Crystal & System & Theory & Remark & Energy relative to the bulk rutile (P42/mnm) phase and free HF at 0 K [meV per cation] & Energy of the crystal that it was cut from relative to the bulk rutile (P42/mnm) phase [meV per cation] \\
\hline
a free-standing (112) film of 6 cation layers cut from anatase (I41/amd) TiO2 & with 3 HF taken up on each face per 29 Å² cell & r2SCAN+rVV10 & not checked against measurements; these methods wrongly put other TiO2 phases below rutile & -323.2 & -4.3 \\